SrF2(110) deposited on ZnCl2(010)
functional: r²SCAN+rVV10
work of separation: 0.640 J/m²
shortest distance across: 1.96 Å
interface dipole: -2.90 eV

ZnTe(110) deposited on YNiSb(110)
functional: r²SCAN+rVV10
work of separation: 1.57 J/m²
shortest distance across: 2.63 Å
interface dipole: 0.447 eV